Task: estimate the r²SCAN+rVV10 result for Sr2PdO3 (Imm2).
Answer: net moment 0.00 μB/atom

Q: What does DFT-r2SCAN give for trigonal Pt3Hf10B17 (#164)?
A: The energy of formation is -0.99 eV/atom.

Task: estimate the DFT-r2SCAN result for L12 zirconium trialuminide (#221).
Answer: net moment 0.00 μB/atom

Q: What does DFT-r2SCAN give for YMn2B2C (I4/mmm)?
A: The largest atomic moment is 3.01 μB, the magnetisation is 0.00 T, the size of the spin polarisation at Fermi level is 0.00 % and the lead of parallel spins over the best other order is -64 meV per magnetic atom.

Task: estimate the DFT-r2SCAN result for HfZn (R-3m).
Answer: bulk modulus 116 GPa

Q: What does HSE06, as a correction to r²SCAN+rVV10 give for the (100) surface plane of tetragonal BeLi2GeSe4 (#82) (against: water) (remark: a learned potential puts a cut that couldn't be used 0.05 J/m² lower)?
A: The ionisation energy by HSE06 is 6.74 eV and the electron affinity by HSE06 is 3.89 eV.

Task: estimate the r²SCAN+U+rVV10 result for triclinic MgCu14O16 (#2).
Answer: volume 10.1 Å³/atom

Task: estimate the DFT-HSE06 result for tetragonal TiCs3F7 (#127).
Answer: calculated least direct gap 5.14 eV

Task: estimate the DFT-r2SCAN result for the (0001) surface plane of rhombohedral Ir2MnReHf4 (#166) (no spin).
Answer: surface energy 2.90 J/m2

Q: What does DFT-r2SCAN give for Cu2O (Fd-3m)?
A: The density is 3.24 g/cm³, the energy above competing phases is 241 meV/atom and the cohesive energy is 3.82 eV/atom.
When Cu2O (Pn-3m) is measured, the cohesive energy is 3.7721 eV per atom (0 K). When Cu2O (cubic, Pn-3m) is measured, the density is 6 g/cm³ (298 K).

Q: What does r²SCAN+rVV10 give for monoclinic SnTh4Y2Se12 (#12)?
A: The energy above competing phases is 115 meV/atom.

Task: estimate the DFT-r2SCAN result for trigonal Zr4Y2C3N3 (#156).
Answer: shear modulus 157 GPa and Young's modulus 378 GPa